Computed values

Crystal  System  Functional  Remark  Reaction energy before product desorption, relative to the separated reactants [eV]
unpassivated a-HfO2 slab without adsorbates  reaction Ru(dmbd)(CO)3 → RuC9H10O3* (in which its C bonds to the surface's O; Ru(dmbd)(CO)3 = tricarbonyl(2,3-dimethylbutadiene)ruthenium), A = 1.19 nm² per cell  optB88-vdW//r²SCAN+rVV10  not checked against measurements; one patch of a glass that a learned potential made  -1.39